When the reaction Pt(MeCp)Me3 → Pt(MeCp)Me2* + Me* (dissociative adsorption) on bare Pt(111) (1.07 nm² cell) is calculated with r²SCAN+rVV10 (remark: this method missed its lab check on barriers; a higher saddle may lie on the way; crowded by its periodic images; its electronic state is in doubt), the transition-state energy (relative to the separated reactants) is -2.02 eV and the reverse barrier is 0.63 eV.
When the reaction In-O + H2 → In-H + H-O of one molecule with one In-O bond in vitreous InGaZnO4 (arithmetic mean across 3 typical bonds) is calculated with rev-vdW-DF2 on r²SCAN+rVV10 geometries (remark: barely checked against measurements; a learned potential made the glass; probably about 0.2 eV too low, to judge by coupled cluster on molecules; the search is unsure in glasses with a metal; reducing the cations instead may be far more favourable), the transition-state energy (relative to the free gas and the empty glass) is 1.68 eV.
When the reaction Si-O + CH3OH → Si-OCH3 + H-O of one molecule with one Si-O bond in organosilicate glass (SiCOH) with 25% of its bridges as Si-CH2-Si (Si32C16O48H32 model) (one bond chosen as representative, 1.62 Å long, coordination 3 O + 1 C at the attacked Si and 2 Si at the leaving O, angle at that O 143°) is calculated with r²SCAN on r²SCAN+rVV10 geometries (remark: barely checked against measurements; the glass is a bond-switching model; probably about 0.2 eV too low, to judge by coupled cluster on molecules; a higher saddle may lie on the way), the transition-state energy (relative to the free gas and the empty glass) is 2.04 eV and the activation barrier (from the molecule's lowest state beside the bond) is 2.35 eV.
When the reaction HCl(g) → Cl* + H* (dissociative adsorption; Cl goes to the In adatom and H to the In rest atom) at an adatom and the nearest rest atom (bare In and bare In) on clean InN(0001)-2×2 with In adatoms (1.30 nm² cell) is calculated with HSE06-D3(BJ)//r²SCAN+rVV10 (remark: r2SCAN+rVV10 missed its lab check on barriers; a barrierless path may exist; the path was followed in a higher electronic state), the transition-state energy (relative to the separated reactants) is -0.03 eV.
When the reaction Si-O + H2 → Si-H + H-O of one molecule with one Si-O bond in amorphous Si4O5N2 (at one 1.69 Å bond picked for a low transition state, with the attacked Si bonded to 3 N and 1 O, and the leaving O to 2 Si at an angle of 94° to the bond) is calculated with rev-vdW-DF2 on r²SCAN+rVV10 geometries (remark: barely checked against measurements; a learned potential made the glass; other bonds change too; probably about 0.2 eV too low, to judge by coupled cluster on molecules), the transition-state energy (relative to the free gas and the empty glass) is 1.51 eV and the activation barrier (from the molecule's lowest state beside the bond) is 1.54 eV.
When the etch step (*O)SiF3 + Cl(g) → *O• + SiClF3(g) (Cl• breaking the last Si-O back bond, from the Si side; once the site has reacted with 1 HF) on a-SiO2 surface, F surface density 4.1 nm⁻² (Si site with initial d(Si–F) = 1.56, 1.56, 1.57 Å and d(Si–O) = 1.60 Å, 1.45 nm² supercell) is calculated with RPBE//r²SCAN+rVV10 (remark: r2SCAN+rVV10 missed its lab check on barriers; one patch of a glass that a learned potential made; one site of one small amorphous model; semilocal DFT tends to lower or remove radicals' barriers; the surface is metastable, as it has a lower form; without the halogen atom's spin-orbit coupling), the transition-state energy (relative to the separated reactants) is 0.99 eV.
We ran r²SCAN+rVV10 on the reaction Ge-Se + NH3 → Ge-NH2 + H-Se of one molecule with one Ge-Se bond in vitreous GeSe2 (lowest value found among bonds of this type) (remark: barely checked against measurements; a learned potential made the glass; probably about 0.2 eV too low, to judge by coupled cluster on molecules; a higher saddle may lie on the way) and found that its transition-state energy (relative to the free gas and the empty glass) is 0.27 eV.
When the reaction Si-H + H2S → Si-SH + H2 of one molecule with one Si-H bond in hydrogenated a-Si containing 10 atomic percent hydrogen (represented by H12Si108) (arithmetic mean across 3 typical bonds) is calculated with r²SCAN+rVV10 (remark: barely checked against measurements; a learned potential made the glass; some cells of the glass have a lower form; probably about 0.2 eV too low, to judge by coupled cluster on molecules), the transition-state energy (relative to the free gas and the empty glass) is 1.85 eV.
We ran r²SCAN on r²SCAN+rVV10 geometries on the reaction Si-O + HCl → Si-Cl + H-O of one molecule with one Si-O bond in amorphous SiO_x (x = 1.75) in a supercell of composition Si40O70 (at a typical Si–O–Si linkage of 127°, breaking bond 1.62 Å, target Si bonded to 4 O, leaving O to 2 Si) (remark: barely checked against measurements; the glass is a bond-switching model; probably about 0.2 eV too low, to judge by coupled cluster on molecules) and found that its transition-state energy (relative to the free gas and the empty glass) is 1.89 eV and its activation barrier (from the molecule's lowest state beside the bond) is 1.86 eV.
We ran rev-vdW-DF2 on r²SCAN+rVV10 geometries on the reaction Sn-O + H2O → Sn-OH + H-O of one molecule with one Sn-O bond in vitreous ZnSnO3 (one scissile bond of 2.02 Å picked for a low-energy TS, attacked Sn centre bearing 5 O, departing O bearing 1 Zn and 2 Sn at 117° and 141° to the scissile bond) (remark: barely checked against measurements; a learned potential made the glass; other bonds change too; probably about 0.2 eV too low, to judge by coupled cluster on molecules; the search is unsure in glasses with a metal; the energy may include a settling of the glass) and found that its transition-state energy (relative to the free gas and the empty glass) is 0.74 eV.
When the reaction Se-Se + H2O → Se-OH + H-Se of one molecule with one Se-Se bond in vitreous As2Se3 (lowest value found among bonds of this type) is calculated with r²SCAN+rVV10 (remark: barely checked against measurements; a learned potential made the glass; probably about 0.2 eV too low, to judge by coupled cluster on molecules), the transition-state energy (relative to the free gas and the empty glass) is 1.15 eV.
When the reaction O-H* + ZrCl4 → O-ZrCl3* + HCl (first ligand exchange) on hydroxylated α-Al2O3(0001), with 5.1 terminal OH and 5.1 bridging OH per nm² (1.37 nm² cell) is calculated with r²SCAN+rVV10 (remark: this method missed its lab check on barriers), the transition-state energy (relative to the separated reactants) is -0.83 eV and the reverse barrier (from the adsorbed products) is 0.19 eV.
When the etch step (*N)2SiF2 + Cl(g) → (*N)SiClF2 + *N• (Cl• breaking the Si-N back bond, from the Si side; once the site has reacted with 1 HF) on amorphous Si3N4 with 4.3 F and 4.3 NH per nm² (initial bond lengths at one Si site: Si–F 1.58 and 1.58 Å, Si–N 1.73 and 1.74 Å, cell area 1.16 nm²) is calculated with RPBE//r²SCAN+rVV10 (remark: r2SCAN+rVV10 missed its lab check on barriers; a barrierless path may exist; a higher saddle may lie on the way; a lower path may exist; any barrier to the etchant's arrival is left out; its edge-sharing tetrahedra may be unusually reactive; one patch of a glass that a learned potential made; one site of one small amorphous model; semilocal DFT tends to lower or remove radicals' barriers; the saddle covers only a later part of the step; the surface is metastable, as it has a lower form; without the halogen atom's spin-orbit coupling), the transition-state energy (relative to the separated reactants) is 0.28 eV.
When the reaction Ta-O + H2S → Ta-SH + H-O of one molecule with one Ta-O bond in vitreous Ta2O5 (single reaction site picked for a low TS: breaking bond 2.01 Å, first shell of attacked Ta 5 O, first shell of leaving O 3 Ta, angles to the bond at leaving atom 100° and 141°) is calculated with r²SCAN on r²SCAN+rVV10 geometries (remark: barely checked against measurements; a learned potential made the glass; probably about 0.2 eV too low, to judge by coupled cluster on molecules; the search is unsure in glasses with a metal; the attacked bond doesn't fully break; the product is barely a minimum), the transition-state energy (relative to the free gas and the empty glass) is 1.16 eV and the activation barrier (from the molecule's lowest state beside the bond) is 0.76 eV.
We ran r²SCAN+rVV10 on the reaction Ge-S + HCl → Ge-Cl + H-S of one molecule with one Ge-S bond in vitreous GeS2 (at a typical Ge–S–Ge linkage of 98°, breaking bond 2.21 Å, target Ge bonded to 4 S, leaving S to 2 Ge) (remark: barely checked against measurements; a learned potential made the glass; probably about 0.2 eV too low, to judge by coupled cluster on molecules; leaves out any barrier to the bond's final parting) and found that its transition-state energy (relative to the free gas and the empty glass) is 1.12 eV and its activation barrier (from the molecule's lowest state beside the bond) is 0.90 eV.
When the etch step (*Ge)3GeBr + Br(g) → (*Ge)2GeBr2 + *Ge• (Br• breaking the Ge-Ge back bond) on Ge(111) whose top-layer Ge atoms each carry one H (1.25 nm² surface cell) is calculated with rev-vdW-DF2//r²SCAN+rVV10 (remark: r2SCAN+rVV10 missed its lab check on barriers; a barrierless path may exist; its electronic state is in doubt; semilocal DFT tends to lower or remove radicals' barriers; the products lie above the transition state; the saddle covers only part of the step; the saddle may be that of another motion; without the halogen atom's spin-orbit coupling), the transition-state energy (relative to the separated reactants) is -1.09 eV.
When the reaction Hf-O + H2S → Hf-SH + H-O of one molecule with one Hf-O bond in amorphous HfSiO4 (mean over 3 typical bonds) is calculated with r²SCAN on r²SCAN+rVV10 geometries (remark: barely checked against measurements; a learned potential made the glass; probably about 0.2 eV too low, to judge by coupled cluster on molecules; the search is unsure in glasses with a metal; many such bonds gave no path; at some sites the attacked bond doesn't fully break; at some sites it includes a lasting rearrangement of the glass), the transition-state energy (relative to the free gas and the empty glass) is 1.98 eV.
When the reaction Ge-Ge + HF → Ge-F + H-Ge of one molecule with one Ge-Ge bond in vitreous GeSe (cleaving one typical 2.5 Å bond, attacked Ge center with 2 Se and 2 Ge ligands, leaving Ge with 2 Se and 2 Ge, angles to the bond at the leaving atom 92°, 99° and 144°) is calculated with r²SCAN on r²SCAN+rVV10 geometries (remark: barely checked against measurements; a learned potential made the glass; probably about 0.2 eV too low, to judge by coupled cluster on molecules), the transition-state energy (relative to the free gas and the empty glass) is 1.67 eV and the activation barrier (from the molecule's lowest state beside the bond) is 2.03 eV.
We ran rev-vdW-DF2 on r²SCAN+rVV10 geometries on the reaction Si-CH3 + HBr → Si-Br + CH4 of one molecule with one Si-CH3 bond in hydrogenated amorphous silicon carbide (SiC:H) with 42% H (modelled as Si40C44H60) (at one 1.89 Å bond picked as typical, with the attacked Si bonded to 3 C and 1 Si, and the leaving C to 3 H and 1 Si at angles of 107°, 107° and 119° to the bond) (remark: barely checked against measurements; the glass is a bond-switching model; probably about 0.2 eV too low, to judge by coupled cluster on molecules; the highest of 2 saddles) and found that its transition-state energy (relative to the free gas and the empty glass) is 1.37 eV and its activation barrier (from the molecule's lowest state beside the bond) is 1.94 eV.
When the reaction C-C + HBr → C-Br + H-C of one molecule with one C-C bond in hydrogenated amorphous carbon (a-C:H) with 36% H (modelled as C96H54) (lowest found in a search over such bonds) is calculated with r²SCAN+rVV10 (remark: barely checked against measurements; the glass is a bond-switching model; probably about 0.2 eV too low, to judge by coupled cluster on molecules; the molecule may have easier ways to react), the transition-state energy (relative to the free gas and the empty glass) is 0.23 eV.
We ran PBE0-D3(BJ) on r²SCAN+rVV10 geometries on the reaction Sn-O + NH3 → Sn-NH2 + H-O of one molecule with one Sn-O bond in vitreous SnO2 (lowest value found among bonds of this type) (remark: barely checked against measurements; a learned potential made the glass; probably about 0.2 eV too low, to judge by coupled cluster on molecules; the search is unsure in glasses with a metal; the attacked bond doesn't fully break) and found that its transition-state energy (relative to the free gas and the empty glass) is -0.25 eV.
We ran HSE06-D3(BJ)//r²SCAN+rVV10 on the etch step (*Si)GeCl3 + Cl(g) → *Si• + GeCl4(g) (Cl• breaking the last Ge-Si back bond, from the Ge side; once the site has reacted with 2 Cl2) on Si0.5Ge0.5(100)-(2×1) with its dimer atoms each bearing one Cl (Ge site with initial d(Ge–Cl) = 2.17, 2.17, 2.17 Å and d(Ge–Si) = 2.52 Å, 1.22 nm² supercell) (remark: this method missed its lab check on barriers; includes the strain of a crowded layer; one random arrangement of the alloy; semilocal DFT tends to lower or remove radicals' barriers; without the halogen atom's spin-orbit coupling) and found that its transition-state energy (relative to the separated reactants) is 0.17 eV.
When the reaction Si-O + HBr → Si-Br + H-O of one molecule with one Si-O bond in amorphous SiOCN with 11 at.% H (Si40O40N18C10H14 model) (attack at Si bearing 3 O and 1 C, leaving O attached to 2 Si with a bond angle of 153°, at one 1.67 Å bond selected for a low-energy product) is calculated with PBE0-D3(BJ) on r²SCAN+rVV10 geometries (remark: barely checked against measurements; the glass is a bond-switching model; probably about 0.2 eV too low, to judge by coupled cluster on molecules), the transition-state energy (relative to the free gas and the empty glass) is 0.94 eV and the activation barrier (from the molecule's lowest state beside the bond) is 1.56 eV.
When the reaction Si-CH3 + H2S → Si-SH + CH4 of one molecule with one Si-CH3 bond in methylated silica glass (SiCOH) with equal numbers of methyl groups and Si atoms (simulation cell Si22C22O33H66) (attack on Si bonded to 3 O and 1 C, cleaving one 1.84 Å bond to C that carries 3 H and 1 Si, at 111°, 111° and 112° to that bond, site chosen for low TS energy) is calculated with r²SCAN on r²SCAN+rVV10 geometries (remark: barely checked against measurements; the glass is a bond-switching model; probably about 0.2 eV too low, to judge by coupled cluster on molecules), the transition-state energy (relative to the free gas and the empty glass) is 2.14 eV and the activation barrier (from the molecule's lowest state beside the bond) is 2.32 eV.